Q: What does HSE06 give for the Te(Si)-V(Si) associate in diamond cubic elemental silicon (charge -1, spin 1/2, about Cs symmetry, nucleus: Si with 4 Si at 2.36 to 2.37 Å, 6.15 Å from the atom with the most spin, mean of 2 alike) (remark: the isotropic part lacks core polarization)?
A: The ²⁹Si Fermi contact term is -9.45 MHz and the anisotropic ²⁹Si hyperfine constant b (A∥ = a + 2b) is -1.72 MHz.

Task: estimate the DD-PBE0 on HSE06 geometries result for the point defect N(i) in 3C-carborundum (3C polytype, charge +2, spin 1/2, about C2v symmetry, nucleus: Si with 3 C at 1.83 to 1.86 Å and 1 N at 1.85 Å, 1.85 Å from the atom with the most spin, mean of 2 alike) (remark: the isotropic part lacks core polarization).
Answer: ²⁹Si Fermi contact term 9.16 MHz and anisotropic ²⁹Si hyperfine constant b (A∥ = a + 2b) -0.26 MHz

Q: What does DD-PBE0 on HSE06 geometries give for the Ti(Si)-H(i) associate in β-trisilicon tetranitride [P63/m, no. 176] (charge 0, spin 1/2, about Cs symmetry, nucleus: Si with 4 N at 1.67 to 1.75 Å, 3.02 Å from the atom with the most spin, mean of 2 alike) (remark: the isotropic part lacks core polarization)?
A: The ²⁹Si Fermi contact term is -14.3 MHz and the anisotropic ²⁹Si hyperfine constant b (A∥ = a + 2b) is -1.26 MHz.